DFT results

Within optB88-vdW, HfPd2In (P4/mmm) is found to have a lowest optical-branch frequency at the BZ center (negative for an imaginary mode) of 81.61 cm⁻¹. Within SevenNet-l3i5 (machine-learned potential), NbRuCo (P63/mmc) is found to have a lowest optical-branch frequency at the BZ center (negative for an imaginary mode) of 41.71 cm⁻¹. Pb4V3O10 (I4/mmm) was studied in SevenNet-0 (machine-learned potential), where its lowest optical-branch frequency at the BZ center (negative for an imaginary mode) equals -50.54 cm⁻¹. NiCo2CuSn4 (C2/m) was studied in DFT (PBEsol), where its lowest optical-branch frequency at the BZ center (negative for an imaginary mode) equals 89.52 cm⁻¹.